the gas-phase ion-pair formation e⁻ + Et2S2 → CH3CH2SS⁻ + C2H5⁺ + e⁻ (parent molecule: diethyl disulfide) was studied in B2GP-PLYP-D3(BJ)//ωB97X-D3(BJ) (remark: not checked against measurements), where its reaction threshold energy from thermochemistry at 0 K equals 8.81 eV.
the gas-phase dissociative ionization e⁻ + Mg(OAc)2 → Mg(OAc) + OAc⁺ (rearranged) + 2 e⁻ was studied in PBE0-D3(BJ)//ωB97X-D3(BJ) (remark: not checked against measurements), where its reaction threshold energy from thermochemistry at 0 K equals 13.15 eV.
Within PBE0-D3(BJ)//ωB97X-D3(BJ), the gas-phase ion-pair formation e⁻ + AlMe2(NMe3) → AlMe(NMe3)⁺ + CH3⁻ + e⁻ (remark: not checked against measurements) is found to have a reaction threshold energy from thermochemistry at 0 K of 8.30 eV.
the gas-phase ion-pair formation e⁻ + TiCl(NH3) → Ti(NH3)⁺ + Cl⁻ + e⁻ was studied in r2SCAN-D4//ωB97X-D3(BJ) (remark: not checked against measurements; a ground state's spin is unsure), where its reaction threshold energy from thermochemistry at 0 K equals 6.68 eV.